First-principles data

Within HISS, interstitial H in amorphous In-Ga-Zn oxide (In:Ga:Zn = 5:1:6) (remark: a learned potential made the glass; the activation energy is too high, to judge by measurements) is found to have a sample-to-sample σ of the long-range E$_m$ referenced to the deepest site, q = +1 of 0.14 eV.
Within HSE06 (relaxed in HSE06), interstitial H in amorphous In-Ga oxide (In:Ga = 1:5) (remark: a learned potential made the glass; the activation energy is too high, to judge by measurements) is found to have a sample-to-sample σ of the long-range E$_m$ referenced to the deepest site, q = +1 of 0.10 eV.